{"compound": "orthorhombic AgCu5", "space_group": "Cmmm", "method": "PET-OMat-S (machine-learned potential)", "incompressibility [GPa]": 132}